According to HSE06 at r2SCAN's lattice, a complex of Au at a substitutional site and C at a substitutional site in Si (charge state 0, Cs symmetry, close to C3v) has a ⟨d(C–Si)⟩ (defect C, 3 neighbors, 64-site cell, 1 k-point) of 1.944 Å.

At the r²SCAN level, a complex of a C-on-N substitution and an O-on-N substitution in β-Si3N4 in #176 (Cs geometry, charge q = 0) shows an average distance between the defect C atom and 3 neighboring Si atoms of 1.738 Å, an average distance between the defect O atom and 2 neighboring Si atoms of 1.763 Å and a total spin moment m_spin of 0 Bohr magnetons.